Calculated properties

WC-type NNb (11-20) surface, d_slab = 4.4 Å
functional: r2SCAN
density of states within about 0.2 eV of the Fermi energy: 0.754 states/eV per atom

Fe2PtNi [Pmmm]
functional: WC
density of states within about 0.2 eV of the Fermi energy: 0.625 states/eV per atom
⟨v_F⟩: 4.113 10⁵ m/s
degree of spin polarisation around E_F: -36.95 %
largest atomic spin magnetic moment: 2.680 μB

TaN [P63/mmc]
functional: PBEsol
density of states within about 0.2 eV of the Fermi energy: 0.260 states/eV per atom

C2ScTa (11-20) surface [R-3m], d_slab = 9.5 Å
functional: PBE
density of states within about 0.2 eV of the Fermi energy: 0.274 states/eV per atom

AlW2 (001) surface [Fmmm], d_slab = 13.1 Å
functional: PBE
density of states within about 0.2 eV of the Fermi energy: 0.834 states/eV per atom

B1 SSc (001) surface, d_slab = 7.7 Å
functional: PBEsol
density of states within about 0.2 eV of the Fermi energy: 0.458 states/eV per atom

Al2LiRh [Fm-3m]
functional: r2SCAN
density of states within about 0.2 eV of the Fermi energy: 0.352 states/eV per atom
⟨v_F⟩: 8.614 10⁵ m/s

As2BaCu2 [I4/mmm]
functional: PBEsol
density of states within about 0.2 eV of the Fermi energy: 0.458 states/eV per atom